Calculated properties

Al2CuPt9 (#123)
functional: DFT (r2SCAN)
absorption of a small sphere in water (400 to 700 nm): 13 μm²/μm³
absorption of a small sphere in water (700 to 1350 nm): 4.6 μm²/μm³

ZrTi2InB (P4/mmm)
functional: DFT (r2SCAN)
electrons per atom (filled shells, In 5p): 2.6
band centre from the Fermi level (filled shells, In 5p): -2.03 eV
electrons per atom (filled shells, B 2p): 2.7
band centre from the Fermi level (filled shells, B 2p): -2.42 eV

Ca10O25P6 (#174)
functional: DFT (r2SCAN)
gap slope with pressure: -25.2 meV/GPa
calculated gap slope with log volume: 1.89 eV
calculated least direct gap slope with log volume: 1.90 eV
hydrostatic bulk modulus: 74.9 GPa

YAu2S4O16 (#12)
functional: DFT (r2SCAN)
magnetisation: 0.037 T

Y3Au2Ga3 (Cmcm)
functional: DFT (r2SCAN)
permittivity at 633 nm (ε1): -3.5
permittivity at 633 nm (ε2): 13

RhGaSn3 (C2/m)
functional: DFT (r2SCAN)
electrons per atom (filled shells, Sn 5s): 1.5
band centre from the Fermi level (filled shells, Sn 5s): -6.89 eV
electrons per atom (filled shells, Sn 5p): 2.4
band centre from the Fermi level (filled shells, Sn 5p): -3.31 eV

CsSb2F7 (C2/c)
functional: DFT (r2SCAN)
electrons per atom (filled shells, Cs 5p): 6.0
band centre from the valence band top (filled shells, Cs 5p): -5.42 eV
electrons per atom (filled shells, Sb 5s): 1.6
band centre from the valence band top (filled shells, Sb 5s): -4.97 eV
electrons per atom (filled shells, Sb 5p): 1.2
band centre from the valence band top (filled shells, Sb 5p): -3.38 eV

BaCuAlP2 (Cmme)
functional: DFT (r2SCAN)
calculated least direct gap: 0.69 eV

Rb2Tl3AgBr6 (C2/m)
functional: r2SCAN+rVV10
volume: 35 Å³/atom

V5RhSi2 (P-4m2)
functional: DFT (r2SCAN)
bulk modulus: 223 GPa

hilgardite-3A (Ca2B5O9Cl·H2O) (#1)
functional: r2SCAN shifted to the HSE06 gap
refractive index at 589 nm (at 43° from b): 1.64
refractive index at 589 nm (at 40° from c): 1.64
refractive index at 589 nm (at 9° from a): 1.68

LaTiSe3 (Pnma)
functional: r2SCAN shifted to the HSE06 gap
calculated onset above band gap: 0.03 eV
onset of direct absorption at 10 per μm: 1.94 eV
direct absorption at 589 nm: 16 per μm
efficiency of an ideal solar cell 0.5 μm thick by direct absorption: 31.4 %